Sc2O3 (R-3c), interstitial K / r²SCAN / change of the cell's net moment with one K atom added 1 μB